First-principles data

InGaAl2Se6 (No. 146), +2% [11-20] uniaxial strain, lateral dimensions fixed; WC; strain energy E_s 3.149 meV per atom; uniaxial stress (+ tensile, − compressive) 2.231 GPa
Zr2TiSiO8 (No. 119); PBE; static relative permittivity 18.6